Within r2SCAN, a neutral vacant Al site (site 2 of 2) in monoclinic zinc aluminum tin nitride (ZnAl2SnN4) (space group Pm) (supercell of 32 atoms) is found to have a net spin moment of the cell of 2.994 μB and a largest spin moment on one atom of 0.665 μB.

YRh2GaSi (space group P4/nmm) was studied in HISS, where its density of states within about 0.4 eV of the Fermi level equals 0.424 states/eV per atom.